[r2SCAN+rVV10//rev-vdW-DF2] the reaction CHCCHCHCHC* → CCHCHCHC* + CH* on Ru/Si-terminated CsCl-type RuSi(110) (remark: not checked against measurements): energy of reaction with all species adsorbed separately = 0.52 eV
[DFT (r2SCAN)] interstitial Cl in a-InGaZnO4 at a reduced density of 4.75 g/cm³, charge -1, as a chloride ion, with Cl bonded to Zn at 2.39 Å, In at 2.54 Å (remark: a learned potential made the glass): highest harmonic frequency from a partial Hessian of the defect atoms only = 218 cm-1, atoms-in-molecules (AIM) charge on that chlorine atom = -0.65 e
[DFT (r2SCAN)] amorphous indium-gallium oxide (1:2 In:Ga), O atom (bonded to 2 In and 1 Ga; 2.55 Å from the defect) at interstitial H (charge -1; as H on metal; nearest metals Ga at 1.5 Å, Ga at 2.1 Å, In at 2.8 Å, Ga at 2.8 Å and In at 2.9 Å) (remark: not checked against measurements; a learned potential made the glass; usually not the lowest form at this charge; without the cell's charged background, about 0.2 eV higher per unit of positive charge; with the core hole its sign may differ): O 1s BE shift (initial state only) vs. mean O BE of the defect-free film = -0.34 eV, O 1s binding energy shift in the initial-state approximation, relative to the same atom without the defect = -0.32 eV
[RPBE//rev-vdW-DF2] adlayer of atomic I on Si-terminated IrSi(011) (axes b < a < c), in-plane cell area 1.57 nm² (remark: not checked against measurements): integral formation energy per adsorbate at 10.2 nm⁻², referred to gaseous I2 = -0.33 eV
[CCSD(T)//ωB97X-D3(BJ)] the gas-phase ion-pair formation e⁻ + AlCl(OH2) → Al(OH2)⁺ + Cl⁻ + e⁻ (remark: not checked against measurements): thermochemical threshold at 0 K = 6.70 eV
[RPBE on rescaled r2SCAN geometries] Rh (metallic rhodium) (Fm-3m), N bound to a monovacancy, nitrogen uptake from gaseous N2 at a site bordered by 5 Rh, counting the cost of creating the vacancy (remark: not checked against measurements): dissolution energy neglecting zero-point vibrations = 2.84 eV, solution energy E_sol with r²SCAN ZPE = 2.86 eV
[DFT (r2SCAN)] RbIn4 (I4/mmm), cell and coordinates from the r²SCAN meta-GGA: ρ₀λ product along a (constant mean free path approximation) = 17.4 ×10⁻¹⁶ Ω m², c-axis ρ₀λ figure of merit in the constant-mean-free-path approximation = 50.3 ×10⁻¹⁶ Ω m², ρ0λ from the directionally averaged conductivity in the constant-mean-free-path approximation = 22.2 ×10⁻¹⁶ Ω m²
[DFT (r2SCAN)] baddeleyite (zirconium oxide), interstitial hydrogen adjacent to a strontium-for-zirconium substitution, charge -1, C1 symmetry, atom: the defect's H, with 1 O and 2 Zr as neighbours (remark: the structure may be metastable in r2SCAN): highest single-atom vibrational wavenumber with all other atoms frozen = 3344 cm-1, Einstein wavenumber along the intermediate principal axis (all other atoms fixed) = 1085 cm-1, lowest principal Einstein frequency of the atom with the rest of the lattice held fixed = 538 cm-1
[r2SCAN + transition-state theory] oxygen vacancy (V_O) in amorphous gallium zinc oxide with Ga:Zn = 2:1, independent structural model 5 with 168 atoms (remark: a learned potential made the glass; not checked against measurements; a lower path may be missing): log10 of the defect diffusion coefficient in cm²/s at 100 °C, with the Fermi level at the CBM and trapping at charge 0 = -20.8, log10 of the defect diffusion coefficient in cm²/s at 200 °C, with the Fermi level at the CBM and trapping at charge 0 = -17.1, log10 of the defect diffusion coefficient in cm²/s at 300 °C, with the Fermi level at the CBM and trapping at charge 0 = -14.6, log10 of the defect diffusion coefficient in cm²/s at 400 °C, with the Fermi level at the CBM and trapping at charge 0 = -12.9
[DFT-PBEsol] rutile TiO2 with 1 Mg for Ti and 1 O vacancy in 16 formula units, lowest arrangement found, stress-free, space group Cm, the ideal rutile cell's axes a ≤ b (remark: not checked against measurements): unit-cell dimension a = 4.602 Å, unit-cell dimension b = 4.602 Å, lattice parameter c = 2.953 Å, formula unit volume Vfu = 31.27 Å3, greatest deviation of any interaxial angle from 90° = 0.9 degrees
[ωB97M-V//ωB97X-D3(BJ)] the gas-phase dissociation Si(GeH3)F3⁺ → SiF3⁺ + GeH3 (remark: not checked against measurements): fragmentation energy at 0 K = 2.00 eV
[LAK + Boltzmann transport with a constant mean free path] BaCuSb (P63/mmc), cell and coordinates from the r²SCAN meta-GGA (remark: the same calculation in r2SCAN missed its lab check; without dispersion, so weakly bound layers or chains may lie too far apart; its Fermi surface is small, so slight doping could change this greatly; it has a gap, or nearly one, in some functional, so may be no metal; the mean Hall coefficient's sign depends on the scattering that is assumed; so anisotropic that a polycrystal's value can lie far from the mean): weak-field ordinary Hall coefficient at 295 K with the magnetic field along the a axis = -169 ×10⁻¹⁰ m³/C, ordinary Hall coefficient R0 in the low-field limit (T = 295 K, H ∥ c, negative for electrons) = 278 ×10⁻¹⁰ m³/C, orientationally averaged weak-field ordinary Hall coefficient at 295 K = -19.9 ×10⁻¹⁰ m³/C